Calculated properties

At the MACE-MPA-0 (machine-learned potential) level, a neutral Cd vacancy (site 2 of 2) in Cd2HgSe3 (P3m1) (24-atom cell, from the pure elements) shows a formation energy of 2.27 eV.
According to PBEsol, neutral C at an interstitial site in TiZr2N3 (P2/m, no. 10) (pure-element reservoirs, 24-atom supercell) has a formation energy of 3.72 eV.
According to SevenNet-l3i5 (machine-learned potential), a neutral In-on-Al antisite in InAlN2 (R-3m) (28-atom cell, from the pure elements) has a formation energy of 3.26 eV.
At the PET-MAD-S 1.6 (machine-learned potential) level, a neutral N monovacancy (next to 1 In and 5 Sc) in InSc6YN8 (Cmmm, no. 65) (pure-element reservoirs, 32-atom supercell) shows a formation energy of 3.57 eV.
According to PBE, a neutral P monovacancy (site 1 of 4) in Al5P4As (R3m, no. 160) (pure-element reservoirs, 30-atom supercell) (remark: doubtful: it includes the strain energy of another functional's geometry) has a formation energy of 4.09 eV.
At the r²SCAN level, a neutral Li monovacancy in lithium barium hydride (LiBaH3) (Pm-3m, no. 221) (pure-element reservoirs, 40-atom supercell) (remark: doubtful: it includes the strain energy of another functional's geometry) shows a formation energy of 3.63 eV.
At the PBEsol level, neutral Cu at an interstitial site in Zn2Hg3SeTe4 (Cm, no. 8) (pure-element reservoirs, 30-atom supercell) shows a formation energy of 1.42 eV.
According to SevenNet-0 (machine-learned potential), a neutral O monovacancy in rutile hafnium oxide (in the oxygen-rich limit, using a cell of 24 atoms) has a formation energy of 7.18 eV.
According to PBE+D3(BJ), a neutral O monovacancy (next to 1 As) in Li6SbAsO8 (P2, no. 3) (pure-element reservoirs, 32-atom supercell) (remark: doubtful: it includes the strain energy of another functional's geometry) has a formation energy of 3.23 eV.
At the PBE+D3 level, a neutral Sb-on-As antisite in Al4AsSb3 (Cm) (32-atom cell, from the pure elements) (remark: doubtful: it includes the strain energy of another functional's geometry) shows a formation energy of 0.66 eV.
At the PBE level, a neutral Ta monovacancy in NbTa2K3O9 (P-3m1, no. 164) (pure-element reservoirs, 30-atom supercell) shows a formation energy of 16.91 eV.
At the MACE-MPA-0 (machine-learned potential) level, a neutral N vacancy (site 1 of 4) in InGa3Al2N6 (R3) (24-atom cell, from the pure elements) shows a formation energy of 3.59 eV.
According to SevenNet-0 (machine-learned potential), a neutral Mo antisite on the Co site in Co4WMo (F-43m, no. 216) (pure-element reservoirs, 24-atom supercell) has a formation energy of 0.01 eV.
At the r²SCAN level, a neutral Se antisite on the Te site in PtSeTe (P3m1, no. 156) (pure-element reservoirs, 27-atom supercell) (remark: doubtful: it includes the strain energy of another functional's geometry) shows a formation energy of -0.03 eV.
According to r²SCAN, a neutral Ge monovacancy (site 2 of 3) in Ge3Si (P-6m2, no. 187) (in the germanium-rich limit, using a cell of 32 atoms) has a formation energy of 2.55 eV.
According to PBEsol, a neutral Ne interstitial in YSc2InN4 (Pmm2) (under +2% of biaxial strain in the (001) plane (on the ordered crystal's own axes), 32-atom cell, from the pure elements) has a formation energy of 5.19 eV.
At the PBE level, a neutral Ge vacancy (next to 4 Ge) in Ge2Si3 (Cm) (30-atom cell, Si-rich) (remark: doubtful: it includes the strain energy of another functional's geometry) shows a formation energy of 2.35 eV.
According to PBEsol, a neutral Pd monovacancy (site 2 of 2) in PbZnPd6 (P4/mmm, no. 123) (pure-element reservoirs, 32-atom supercell) has a formation energy of 1.17 eV.
According to PET-MAD-S 1.6 (machine-learned potential), a neutral Mo monovacancy in Mo2W3Si10 (C2/m, no. 12) (pure-element reservoirs, 30-atom supercell) has a formation energy of 4.18 eV.
According to PBE, a neutral Pt monovacancy in Pt2BaS3 (P41212, no. 92) (pure-element reservoirs, 24-atom supercell) has a formation energy of 2.37 eV.
According to LAK, a neutral Ti monovacancy in Ti3ZrN4 (Pm-3m, no. 221) (pure-element reservoirs, 32-atom supercell) (remark: doubtful: it includes the strain energy of another functional's geometry) has a formation energy of 2.20 eV.
At the PET-OMat-S (machine-learned potential) level, a neutral Mo vacancy in W2MoN3 (P-6m2) (24-atom cell, from the pure elements) shows a formation energy of -1.22 eV.
At the revTPSS level, a neutral Si-on-C antisite (next to 4 Si) in WSiC2 (P3m1) (32-atom cell, from the pure elements) (remark: doubtful: it includes the strain energy of another functional's geometry) shows a formation energy of 3.13 eV.
According to PET-OMat-S (machine-learned potential), a neutral Ga monovacancy (site 2 of 3) in AlGa3N4 (Cm, no. 8) (pure-element reservoirs, 32-atom supercell) has a formation energy of 6.86 eV.
At the PBE level, the neutral N self-interstitial in NbTaCN (P3m1, no. 156) (pure-element reservoirs, 36-atom supercell) (remark: doubtful: it includes the strain energy of another functional's geometry) shows a formation energy of 2.19 eV.
According to MACE-MPA-0 (machine-learned potential), a neutral Si monovacancy (site 1 of 3) in Ge2Si3C5 (R3m, no. 160) (pure-element reservoirs, 40-atom supercell) has a formation energy of 4.44 eV.
At the MACE-MPA-0 (machine-learned potential) level, a neutral Rh antisite on the Ru site in Al2RhRu (P4/mmm, no. 123) (pure-element reservoirs, 32-atom supercell) shows a formation energy of -0.86 eV.
At the PBEsol level, a neutral Fe monovacancy in FeCo3 (Pm-3m, no. 221) (in the iron-rich limit, using a cell of 32 atoms) shows a formation energy of 2.14 eV.
According to r2SCAN+rVV10, a neutral Ga vacancy (4-fold site) in inverse spinel MgGa2O4 (Imma) (28-atom cell, from the pure elements) (remark: doubtful: it includes the strain energy of another functional's geometry) has a formation energy of 10.45 eV.
At the PBEsol level, the neutral C self-interstitial in Sr2Na2CS (P-6, no. 174) (pure-element reservoirs, 36-atom supercell) (remark: doubtful) shows a formation energy of -0.65 eV.
At the PBEsol level, a neutral As vacancy (next to 1 Al and 3 Ga) in Ga7AlP2As6 (R3) (32-atom cell, from the pure elements) shows a formation energy of 2.18 eV.
At the PBEsol level, a neutral Ga monovacancy (next to 3 As and 1 Sb) in Ga4PAs2Sb (Pm, no. 6) ((001) biaxial strain ε = -2.4% (indexed on the ordered crystal's axes), 32 atoms per cell, elemental reference states) (remark: doubtful: it includes the strain energy of another functional's geometry) shows a formation energy of 2.69 eV.